Calculated properties

crystal, space group, case, theory, remark, result
Nb13W3, Amm2, "neutral W vacancy (next to 7 Nb and 1 W), 32-atom cell", PBEsol, -, density of states within about 0.4 eV of the Fermi level 1.132 states/eV per atom
AgCuScY, #99, "neutral scandium vacancy, 32-atom simulation cell", HSE06, -, density of states within about 0.4 eV of the Fermi level 0.604 states/eV per atom
As3La8NP3, #166, "selenium dopant on a phosphorus site, 1 of 6 replaced", PBEsol, -, density of states within about 0.4 eV of the Fermi level 0.592 states/eV per atom
CuIn4Pt2, #166, "silver dopant on a platinum site, 1 of 8 replaced", PBEsol, -, density of states within about 0.4 eV of the Fermi level 0.430 states/eV per atom
Cu5O8Zn, #216, "neutral zinc antisite on the copper site (6-fold site), 28-atom simulation cell", r2SCAN+D4, -, density of states within about 0.4 eV of the Fermi level 0.353 states/eV per atom; spin polarisation near the Fermi level 59.66 %; net spin moment of the cell 11.01 μB; largest spin moment on one atom 0.970 μB
Mo3N4Zr3, #155, "hafnium dopant on a zirconium site, 1 of 12 replaced", LDA, -, density of states within about 0.4 eV of the Fermi level 0.516 states/eV per atom
C4NZr5, #71, "neutral nitrogen antisite on the carbon site (site 1 of 2), 30-atom simulation cell", OFR2, -, density of states within about 0.4 eV of the Fermi level 0.181 states/eV per atom
CuCoAs, P4/nmm, "Bi substituting for As, 1 in 8", PBEsol, -, density of states within about 0.4 eV of the Fermi level 0.685 states/eV per atom; spin polarisation near the Fermi level 2.65 %; net spin moment of the cell 0.692 μB; largest spin moment on one atom 0.086 μB
rhombohedral nickel carbide, -, -, r²SCAN, -, density of states within about 0.4 eV of the Fermi level 0.580 states/eV per atom
CaMg8, #139, -, optB86b-vdW, -, density of states within about 0.4 eV of the Fermi level 0.491 states/eV per atom
Al2Mo2Nb3V, #5, -, r²SCAN, -, density of states within about 0.4 eV of the Fermi level 1.046 states/eV per atom; energy of mixing from V2MoAl and Nb2MoAl in the Ama2 structure 15.18 meV/atom
cerium nitride, #225, "phosphorus dopant on a nitrogen site, 12.5% P-doped", PBEsol, -, density of states within about 0.4 eV of the Fermi level 1.882 states/eV per atom
HfCuAl5, P4/mmm, "Zn substituting for Cu, 1 in 4", PBEsol, -, density of states within about 0.4 eV of the Fermi level 0.443 states/eV per atom
BaIrF6, R-3m, "La substituting for Ba, 1 in 8", r²SCAN, "doubtful: the run may have ended in a false, metastable or unconverged electronic or spin state", density of states within about 0.4 eV of the Fermi level 0.324 states/eV per atom; spin polarisation near the Fermi level -80.92 %
Ir2VW, #123, -, optB88-vdW, -, density of states within about 0.4 eV of the Fermi level 0.812 states/eV per atom
Al3Rh2Ru, #123, "zinc dopant on an aluminum site (8-fold site), 1 of 12 replaced", PBEsol, -, density of states within about 0.4 eV of the Fermi level 0.356 states/eV per atom
Ta5NbC6, P-3m1, "neutral C vacancy (site 2 of 3), 48-atom cell", r2SCAN+SOC, -, density of states within about 0.4 eV of the Fermi level 0.320 states/eV per atom
CaCu2Zn9, #191, -, LDA, -, density of states within about 0.4 eV of the Fermi level 0.258 states/eV per atom
Ca2NiRh3, #166, "platinum dopant on a nickel site, 1 of 4 replaced", PBEsol, -, density of states within about 0.4 eV of the Fermi level 0.935 states/eV per atom
NbSnPtS6, P3m1, "Ta substituting for Pt, 1 in 4", optB88-vdW, -, density of states within about 0.4 eV of the Fermi level 0.349 states/eV per atom
mitrofanovite Pt3Te4, -, "boron dopant on a tellurium site (site 2 of 2), 1 of 16 replaced", HSE06, -, density of states within about 0.4 eV of the Fermi level 0.272 states/eV per atom
BiMg2Pd, #123, "lithium dopant on a magnesium site, 1 of 16 replaced", PBEsol, -, density of states within about 0.4 eV of the Fermi level 0.348 states/eV per atom
LaY14Zr, #123, "neutral yttrium vacancy (site 2 of 5), 32-atom simulation cell", PBEsol, -, density of states within about 0.4 eV of the Fermi level 1.554 states/eV per atom
2H-niobium disulfide, -, "gallium dopant on a niobium site, 1 of 8 replaced", rev-vdW-DF2, -, density of states within about 0.4 eV of the Fermi level 0.652 states/eV per atom